DFT results

r2SCAN+rVV10 gives ordered W₀.₅Mo₀.₅TeSe in P3m1 an average Bader charge of W of 0.95 e, an average Bader charge of Mo of 0.87 e, an average Bader charge of Te of -0.32 e and an average Bader charge of Se of -0.58 e.